Simulation summary

With HISS, we obtain for an O vacancy with added 2 H near the interface of Al2O3 on Si(001) (0.2 Å into the amorphous Al2O3 from interface 1, the upper (001) face of Si against Al2O3) (remark: one site in one model; shallow levels aren't counted; the passivant doesn't stay bonded at the defect; includes a wider rearrangement of the stack; its depth differs with its charge) an equilibrium trap charge state with EF at Ev of Si of 2 e and a stable defect charge at the n-type limit of the Si gap (EF = E_CBM) of 0.00 e.
Calculations on Al(CH3)ClF(ads) → Al(CH3)F(ads) + Cl(ads) on Al-terminated Al3Ti(110) with rev-vdW-DF2 (remark: this method missed its lab check; the top lies below the separated reactants or products) yield an Ea from the adsorbed reactant of 0.23 eV and a transition-state energy referenced to the vapor-phase reactant of -1.58 eV.
With HSE06 hybrid DFT, we obtain for Nb on Ti's site in cubic SrTiO3 (Pm-3m) a nearest-neighbour Nb–O distance, charge state +1 of 1.96 Å and a magnitude of the Nb displacement from its lattice site for defect charge +1 of 0.00 Å.
Calculations on WF6 precursor or reactant on an unpassivated α-Al2O3(0001) surface (coverage 0.73 per nm², reacted: split into WF4 (on Al and O) and 2 × F (on Al), 2 W-F bonds opened) with HSE06-D3//r2SCAN+rVV10 (remark: not checked against measurements; other products may be lower) yield a ΔE_ads, reactive, from the gas phase (exothermic < 0) of -3.69 eV.